Computed values

DFT (r2SCAN) gives Mo at the coincidence-site interface formed by Ru(0001) and 3C-SiC(111) with Si termination (most stable solute position, Γ = 1/0.76 atoms/nm², 4:3 interface supercell, twisted by 30°, SiC lattice strained 1.4% and 1.4%) (remark: an idealized interface, with no sites tried inside the SiC) a shortest Mo–C interatomic distance involving the solute of 2.57 Å, a shortest Mo–Ru interatomic distance involving the solute of 2.67 Å, a shortest Mo–Si interatomic distance involving the solute of 2.81 Å, a Mo solute charge from Bader analysis of 0.83 e, an on-site moment of the Mo solute by Hirshfeld population analysis of 0.00 μB and a site volume of the Mo solute from Voronoi tessellation of 14.4 Å3.